Simulation summary

Rb₂CuAuC₄ in No. 47 by MS2 → formation energy referenced to the P42/mmc phases of RbCuC₂ and RbAuC₂ 0.005 meV/atom